Formula  Symmetry  Method  Formation energy [eV/atom]
RbUOsO6 (rubidium uranium osmium oxide)  Imma  r2SCAN meta-GGA  -2.29